Computed values

| Compound | Symmetry | Case | Functional | Remark | Formation energy [eV] |
|---|---|---|---|---|---|
| Zr2Ti2VN5 | I4mm | neutral V-on-Zr antisite (site 1 of 2), 50-atom cell, from the pure elements | GGA-PBEsol | - | 1.29 |
| SnPbSe<sub>2</sub> | - | neutral selenium-on-lead antisite defect in a sheet, vs. pure elements, 36 atoms/cell | HSE06 | doubtful: it includes the strain energy of another functional's geometry | 1.56 |
| FeV<sub>11</sub> | C2/m, no. 12 | neutral vanadium vacancy (site 2 of 5), Fe-rich environment, 24 atoms per supercell | r²SCAN+rVV10 | - | 3.03 |
| In2GaAlSb4 | Pm, No. 6 | neutral missing aluminum atom (site 1 of 2), 32-atom supercell, referenced to the pure elements | PET-OMAD-S (machine-learned potential) | - | 2.11 |
| Ir<sub>7</sub>Nb | Fm-3m, no. 225 | neutral interstitial carbon atom, Ir-rich environment, 32 atoms per supercell | r²SCAN+SOC | - | 2.11 |
| AuZrGe<sub>2</sub> | C2/m, no. 12 | neutral gold self-interstitial, vs. pure elements, 32 atoms/cell | optB88-vdW | doubtful: it includes the strain energy of another functional's geometry | 2.59 |
| BiAuPd<sub>14</sub> | P4/mmm, no. 123 | neutral palladium vacancy (site 2 of 5), vs. pure elements, 32 atoms/cell | GGA-PBEsol | - | 1.59 |
| Cu2ZrSSeTe | P-1 | neutral Se-on-Cu antisite (next to 1 Cu, 2 S, 2 Se and 2 Zr), 24-atom cell, from the pure elements | GGA-PBEsol | - | 1.43 |
| RhIr<sub>5</sub>Hf<sub>6</sub> | P-1, no. 2 | neutral iridium-on-hafnium antisite defect (site 1 of 3), vs. pure elements, 24 atoms/cell | AM05 | doubtful: it includes the strain energy of another functional's geometry | 3.10 |
| Nb<sub>3</sub>Ti<sub>4</sub> | P2<sub>1</sub>/m, no. 11 | neutral titanium-on-niobium antisite defect (site 2 of 3), Nb-rich environment, 28 atoms per supercell | PET-OMAD-S (machine-learned potential) | - | -0.05 |
| Ga<sub>3</sub>BAs<sub>4</sub> | P1, no. 1 | neutral gallium vacancy (site 3 of 3), vs. pure elements, 32 atoms/cell | r²SCAN+D3(BJ) | doubtful: it includes the strain energy of another functional's geometry | 3.23 |
| CuLi<sub>5</sub>O<sub>4</sub> | C2/m, no. 12 | neutral copper vacancy, vs. pure elements, 40 atoms/cell | vdW-DF-cx | doubtful: it includes the strain energy of another functional's geometry | 5.36 |
| YPt2Cu2 | I4/mmm | neutral Pt vacancy, 25-atom cell, from the pure elements | r²SCAN+SOC | doubtful: it includes the strain energy of another functional's geometry | 1.68 |
| CdAs<sub>2</sub> | Pna2<sub>1</sub>, no. 33 | neutral cadmium vacancy, Cd-rich environment, 24 atoms per supercell | GGA-PBEsol | - | 2.12 |
| Ni<sub>3</sub>CaO<sub>4</sub> | Pm-3n, no. 223 | neutral calcium vacancy, vs. pure elements, 32 atoms/cell | r²SCAN | - | 6.56 |
| BiCu<sub>2</sub>AgF<sub>8</sub> | I-4, no. 82 | neutral copper vacancy (site 1 of 2), vs. pure elements, 24 atoms/cell | LDA | doubtful: it includes the strain energy of another functional's geometry | 2.07 |
| Ga<sub>9</sub>Fe<sub>2</sub>La | P6/mmm, no. 191 | neutral gallium vacancy (10-fold site), vs. pure elements, 24 atoms/cell | HSE06 | doubtful: it includes the strain energy of another functional's geometry | 1.72 |
| Ga<sub>5</sub>In<sub>2</sub>Sb<sub>7</sub> | P1, no. 1 | neutral gallium-on-indium antisite defect (site 1 of 2), vs. pure elements, 28 atoms/cell | r²SCAN | - | 0.00 |
| TiHf<sub>2</sub>Te<sub>6</sub> | R-3, no. 148 | neutral tellurium-on-titanium antisite defect, vs. pure elements, 36 atoms/cell | r²SCAN+D3(BJ) | - | 3.19 |
| Pd<sub>3</sub>SbO<sub>8</sub> | R-3m, no. 166 | neutral interstitial hydrogen atom, vs. pure elements, 24 atoms/cell | MS-B86bl | doubtful: it includes the strain energy of another functional's geometry | -0.54 |
| Pd<sub>3</sub>Pt<sub>3</sub>GeSi<sub>2</sub> | P3, no. 143 | neutral palladium vacancy, vs. pure elements, 27 atoms/cell | BEEF-vdW | doubtful: it includes the strain energy of another functional's geometry | 1.00 |
| Sb3O4Cl | P2/c | neutral Cl vacancy, 32-atom cell, from the pure elements | SevenNet-l3i5 (machine-learned potential) | - | 1.97 |
| In4Ga2PAs5 | Pmm2 | neutral As vacancy (site 5 of 5), 24-atom cell, from the pure elements | PET-OMat-S (machine-learned potential) | - | 2.18 |
| WMoSSe3 | - | neutral Se vacancy (site 2 of 3) in a sheet, 36-atom cell, from the pure elements | LDA | doubtful: it includes the strain energy of another functional's geometry | 2.96 |